DFT results

α-cristobalite silica (P4₁2₁2), (001) facet | r2SCAN | surface energy 2.21 J/m2 [experiment: SiO2 (amorphous): mean surface energy 0.26 J/m² (siloxane (Si-O-Si) surface)]
Nb3W (Fm-3m), (211) surface | PBEsol | surface energy 2.96 J/m2
Cu₂HgTiSe₄ (P4̄2m), (100) facet | r2SCAN | surface energy 0.40 J/m2
NaCaHgAlS₄ (Pc), (110) facet | PBEsol | surface energy 0.34 J/m2
CuC₂H₆SeCl (P2₁/c), (101) facet | r2SCAN+rVV10 | surface energy 0.26 J/m2
cubic Cs₂NaSbCl₆, (111) facet | r2SCAN+rVV10 | surface energy 0.28 J/m2
CaZnTaN3 (Cc), (111) surface | r2SCAN | surface energy 1.57 J/m2
zinc cyanamide (ZnCN₂) (P4₂/mmc), (111) facet | r2SCAN+rVV10 | surface energy 0.62 J/m2
Ag₂AuGe (Pmm2), (001) facet | r2SCAN | surface energy 0.70 J/m2
AcPtSb (P6₃/mmc), (112̄4) facet | r2SCAN | surface energy 0.84 J/m2
magnesium orthosilicate (Mg₂SiO₄) (P3̄m1), (101̄0) facet | r2SCAN | surface energy 1.64 J/m2
Sc₈O₇N (Fm3̄m), (100) facet | r2SCAN | surface energy 1.25 J/m2